BEEF-vdW predicts that Hg₄MnSe₄Te (space group I4̄, no. 82) (remark: doubtful: it includes the strain energy of another functional's geometry) has an E_f of -0.12 eV atom⁻¹.
r2SCAN gives lithium metavanadate (space group R3̄, no. 148) an E_f of -2.57 eV atom⁻¹.
HSE06 gives yttrium disilicate (space group P2₁/m, no. 11) (+0.5% biaxial strain in the (010) plane) a theoretical lowest direct bandgap of 7.151 eV.
PBEsol gives Ag₃RhSr₄ (space group R3̄m, no. 166) (on the lattice of Ca4RhAg3) an elastic tensor component C33 of 122.5 GPa, an elastic tensor component C44 of 21.25 GPa, a Hill-averaged Poisson ratio of 0.352, a v_L (polycrystal) of 3.880 km s⁻¹, a transverse acoustic velocity v_T in polycrystalline form of 1.855 km s⁻¹ and a θ_D from elastic constants of 219.3 K.
HSE06 gives PdRu₃Zr₈ (space group P4/mmm, no. 123) a theoretical band gap of 0.00 eV.
SevenNet-l3i5 (machine-learned potential) predicts that Al₅Ru₆Si (space group Cmmm, no. 65) has an isotropic shear modulus μ (Hill approximation) of 71.19 GPa, an aggregate Young's modulus Y (VRH) of 192.5 GPa, a Hill-averaged Poisson ratio of 0.352, a v_L (polycrystal) of 6.266 km s⁻¹, a transverse acoustic velocity v_T in polycrystalline form of 2.992 km s⁻¹ and a θ_D from elastic constants of 421.9 K.
BLYP predicts that NiPt3Si8 (space group Pm-3m) (+2.4% biaxial strain in the (110) plane) has a DOS within ~0.4 eV of E_F of 0.338 states/eV per atom.
r2SCAN predicts that SnGe3Te4 (space group Pmmm) (at 0.5 GPa) has a cell length a of 4.273 Å, a length of lattice vector b of 6.065 Å, a lattice parameter c of 8.575 Å, a density of 6.329 g/cm3, a mean nearest-neighbor separation of 2.993 Å and a shortest Ge–neighbor distance in the first coordination shell of 2.954 Å.
r2SCAN gives Al₃AsInP₂Sb (space group Cm, no. 8) (-2% biaxial strain in the (100) plane) (remark: doubtful) a conduction-band effective mass of 0.33 mₑ.
r2SCAN predicts that Ga₄IrRu₃ (space group R3̄m, no. 166) has a theoretical band gap of 0.00 eV.
PET-OMat-S (machine-learned potential) predicts that HfTa₂W₈ (space group C2/m, no. 12) (+1.5% uniaxial strain along [001]) has a volume of 16.9 A^3/atom.
rVV10 predicts that PSiSn₂Te₂ (space group P4̄m2, no. 115) (on the lattice of Ti2SiPTe2) has a DOS within ~0.2 eV of E_F of 0.454 states/eV per atom.
EV93 gives Ca₃CdS₄ (space group Pmmm, no. 47) a theoretical band gap of 2.70 eV.
r²SCAN+rVV10 predicts that B₂Ge₂H₁₂N₂ (space group P2₁/c, no. 14) (at 1 GPa) has a conduction-band effective mass of 0.62 mₑ.
PBEsol predicts that Co₂PdSe₄ (space group P1̄, no. 2) (C2/m order) has a volume of 17.0 A^3/atom.
GW (G₀W₀@PBE) predicts that cubic perovskite barium titanate has a theoretical band gap of 3.06 eV. In the lab, it shows a band gap of 3.41 eV (thermal gap from high-temperature equilibrium conductivity (above 600 C), conductivity minimum vs PO2).
DD-PBE0 predicts that AlH₅Na₂ (space group P4/mmm, no. 123) has a theoretical band gap of 4.37 eV.
PBEsol predicts that Co₁₀NbW (space group P312, no. 149) (at 4.5 GPa) has a volume of 10.9 A^3/atom.
WC predicts that AlBiO₃ (space group R3̄c, no. 167) has an E_f of -2.21 eV atom⁻¹.
GW (G₀W₀@r²SCAN) predicts that HgSe₂Te₄Zn₅ (space group P3m1, no. 156) has a theoretical lowest direct bandgap of 0.796 eV.
HSE06 predicts that NPtV₃ (space group Pm3̄m, no. 221) has an E_f of -0.87 eV atom⁻¹.
PBEsol predicts that NaLiSn4Cl10 (space group I422) (remark: doubtful) has a directionally averaged hole effective mass (harmonic mean) of 1.013 mₑ.
r2SCAN gives F₂Mn₂OSe₂Sr₂ (space group I4/mmm, no. 139) (spins alternating (101) planes) a magnetization M of 0.00 μB per atom.
SOGGA gives Al₂LaLi₃ (space group P6/mmm, no. 191) (+1% uniaxial strain along [11-20]) a theoretical band gap of 0.00 eV.